First-principles data

compound, functional, valence offset (film less substrate) [eV], conduction offset (film less substrate) [eV]
orthorhombic barium bromide (001) covered by cubic gallium antimonide (111)A, r²SCAN+rVV10 with HSE06 band edges, 3.18, -1.40